First-principles data

When an M-phase (P21/c) ZrO2 (111) film with 8 layers of metal ions and vacuum on both sides (4 × (O → 2 F) per face per cell, cell area 49 Å²) is calculated with LDA on r²SCAN+rVV10 geometries (remark: not checked against measurements), the surface energy (mean of both faces, relative to the crystal and free HF and H2O at 0 K) is -0.88 J/m2, the energy relative to the bulk monoclinic (P21/c) phase and free HF and H2O at 0 K is -168.8 meV per cation, the energy change from the bare film (per O replaced by 2 F, taking up HF and giving off H2O, negative if favorable) is -1.847 eV and the magnitude of the difference between its faces' vacuum levels is 0.00 eV.
When an In atom (bonded to 6 O; 3.84 Å from the defect) at an O vacancy holding one H (charge +1; as H on metal; the missing O was bonded to 1 In, 1 Ga and 1 Zn; nearest metals Zn at 1.7 Å, In at 2.1 Å, Ga at 2.5 Å, Ga at 3.0 Å and Zn at 3.6 Å) in non-crystalline In–Ga–Zn oxide with [In]:[Ga]:[Zn] = 2:1:1 is calculated with LAK on r²SCAN geometries (remark: such values missed their lab check, which had only other elements; a learned potential made the glass; includes a lasting rearrangement of the glass), the quadrupole coupling C_Q of ¹¹⁵In is 285 MHz.
When an F atom (bonded to Al of the surface) of reacted XeF2 (split into Xe (with no bond to the surface) and 2 × F (on Al)) on non-crystalline Al2O3 carrying 7.2 fluorine atoms per nm² of surface (areal coverage of 0.90 per square nanometer) is calculated with HSE06 ΔSCF on r²SCAN+rVV10 geometries (remark: not checked against measurements; one small patch, and a learned potential made the glass; the surface is metastable, as it has a lower form; other products may be lower), the core-level F 1s binding-energy shift (relative to F bonded to Xe in gaseous XeF2) is -0.58 eV.
When an isolated system of one neutral cesium atom and one neutral platinum atom (lowest-energy state found, separate α and β spatial orbitals) is calculated with scalar-relativistic r²SCAN, the expectation value of S² (0.4 Å apart) is 3.76, the expectation value of S² (0.45 Å apart) is 3.76, the expectation value of S² (0.5 Å apart) is 3.76, the expectation value of S² (0.6 Å apart) is 3.76, the expectation value of S² (0.7 Å apart) is 3.76 and the expectation value of S² (0.8 Å apart) is 3.76.